Simulation summary

rVV10 predicts that triclinic C4H20Cl6Ir2O6 (space group P-1, #2) (ε_biax = -0.8% in the (001) plane) (remark: doubtful) has an effective mass of electrons of 3.52 m0.
mBJ gives tetragonal Ga2Te5 (space group I4/m, #87) an effective mass of electrons of 0.24 m0.